First-principles data

Fe₄Cu₃GdO₁₂ (space group Im-3)
functional: r2SCAN+U shifted to the HSE06 gap
α_dir(589 nm): 2.2 per μm
theoretical maximum power conversion efficiency of a 0.5 μm thick solar cell from direct absorption: 20.8 %

Pd12Pt5Au (space group C2/m)
functional: r²SCAN
⟨q_Bader⟩(Pd): 0.08 e
⟨q_Bader⟩(Pt): -0.17 e
⟨q_Bader⟩(Au): -0.12 e

Ce2Co12P7 (space group P-6)
functional: r²SCAN
3p-projected electron count per P site in the occupied bands: 3.6
P 3p-band center vs. E_F (occupied states): -5.32 eV

K3Zn2IrO6 (space group C2/m)
functional: r²SCAN
average volume per atom: 12.8 Å³ per atom

WZrCu₆S₈ (space group F-43m)
functional: r²SCAN
ratio of bulk modulus to shear modulus: 1.58
longitudinal wave speed c_L: 4.15 km/s
transverse acoustic velocity: 2.43 km/s
average sound velocity: 2.70 km/s
Debye temperature: 292 K
minimum lattice contribution to the thermal conductivity: 0.66 W/(m·K)

RhCoSr₂O₆ (space group C2/m)
functional: r2SCAN+U
first-neighbor distance r(Co–O): 1.89 Å
first-neighbor distance r(Rh–O): 1.94 Å
first-neighbor distance r(Sr–O): 2.55 Å

Sc₂MnRb₃Se₆ (space group C2/m)
functional: r2SCAN+rVV10
mean energy of the filled selenium 4p states measured from the valence band edge: -2.14 eV

NaRb₂Cs₃Cl₆ (space group C2/m)
functional: r2SCAN+rVV10
5p-projected electron count per Cs site in the occupied bands: 6.0
mean energy of the filled cesium 5p states measured from the valence band edge: -5.99 eV
4p-projected electron count per Rb site in the occupied bands: 6.0
mean energy of the filled rubidium 4p states measured from the valence band edge: -8.17 eV
3p-projected electron count per Cl site in the occupied bands: 5.8
mean energy of the filled chlorine 3p states measured from the valence band edge: -0.37 eV